Computed values

With r2SCAN, we obtain for Sr₆In₂P [#14] a Sr-4d N(EF) per eV per Sr atom of 0.26, an In-5s N(EF) per eV per In atom of 0.015, an In-5p N(EF) per eV per In atom of 0.34 and a P-3p N(EF) per eV per P atom of 0.042.